PET-MAD-S 1.6 (machine-learned potential) gives ZrPtGa in P63/mmc a cell volume per atom of 17 Å³ per atom.

PBEsol predicts that W4Ru3 in R3m, #160 has a cell volume per atom of 15 Å³ per atom.

r2SCAN predicts that MgHgS2 in P-4m2, #115 has a cell volume per atom of 24 Å³ per atom.

r2SCAN gives ScIn2Al in P4/mmm, #123 a cell volume per atom of 21 Å³ per atom.

HSE06 gives Zn2SnSiO6 in R3, #146 a cell volume per atom of 10 Å³ per atom.

PET-OMat-S (machine-learned potential) predicts that MgZn2Ga3 in Cmmm, #65 has a cell volume per atom of 18 Å³ per atom.

PBEsol predicts that BaMgPd2Zn2 in P-3m1, #164 (ε_biax = -0.5% in the (11-20) plane) has a cell volume per atom of 21 Å³ per atom.

HSE06 predicts that BeZn2Te3 in P3m1, #156 (at a pressure of 2 GPa) has a cell volume per atom of 26 Å³ per atom.